Calculated properties

Formula & Symmetry & Method & Elastic Debye temperature [K] \\
\hline
Sc6Ir5 & Immm & DFT (r2SCAN) & 321.3 \\
tetragonal HgPbTe$_2$ & P4/mmm & DFT (r2SCAN) & 142.3 \\
Cd5S2Te3 & Imm2 & DFT (PBEsol) & 178.1 \\
Cd4HgS2Te3 & Cm & Stillinger-Weber (force field) & 207.9 \\
TaNi2Zn & P4/mmm & DFT (PBEsol) & 364.8 \\
NiAuBi3 & P21/m & DFT (r2SCAN) & 131.3 \\
Sr2IrO3 & Immm & DFT (PBEsol) & 399.1 \\
HfMnIrRh & F-43m & DFT (PBEsol) & 294.2 \\
monoclinic La$_2$CuSi$_2$ & C2/m & DFT (PBEsol) & 332.7 \\
tetragonal CsK$_2$InBr$_4$ & I4/mmm & DFT (PBEsol) & 136.9 \\
tetragonal CsMgBi & P4/nmm & DFT (PBEsol) & 141.3 \\
orthorhombic InGa$_2$As$_2$Sb & Imm2 & MACE-MPA-0 (machine-learned potential) & 231.9 \\